First-principles data

compound & case & method & remark & result \\
\hline
amorphous Al$_2$O$_3$ surface with an OH density of 7.2 nm⁻² & reaction [C6H13S]* + MoCl5 → Cl* + [C6H13S]MoCl4 at a full inhibitor layer of hexanethiol (bound by HexSH + OH* → C6H13S* + H2O; 4.5 per nm²), less one molecule per cell,, 10 Pa gas pressure, 1.11 nm² cell & transition-state theory on HSE06-D3(BJ)//r²SCAN+rVV10 & not checked against measurements; a higher saddle may lie on the way; from a constrained structure, not a true saddle; in the adsorbed product the ligand only bridges to the surface; one patch of a glass that a learned potential made; the products lie above the transition state; the slab has a lower form; the top may be a constrained point on the way into the layer; with estimated vibrations & lg(k$_{rev}$/s⁻¹), T = 400 °C 4.4 \\
amorphous HfO$_2$ surface with an OH density of 6.7 nm⁻² & reaction [C6H5N]H* + Hf(NEtMe)4 → [C6H5N]Hf(NEtMe)3* + HNEtMe (Hf(NEtMe)4 = tetrakis(ethylmethylamido)hafnium) at a full inhibitor layer of aniline (bound by aniline + OH* → C6H6N* + H2O; 4.2 per nm²), less one molecule per cell,, 10 Pa gas pressure, 1.19 nm² cell & transition-state theory on r²SCAN+rVV10 & not checked against measurements; one patch of a glass that a learned potential made; with estimated vibrations & lg(k$_{rev}$/s⁻¹), T = 250 °C 11.4; Arrhenius activation energy of the gaseous product's desorption step, 250 °C 0.17 eV; log₁₀ of the Arrhenius prefactor for desorption of the gaseous reaction product, in s⁻¹, at 250 °C 13.0; log10 of the rate coefficient for desorption of the gaseous product in s⁻¹ at 250 °C 11.3; log10 of the reactive sticking probability at 250 °C -9.6 \\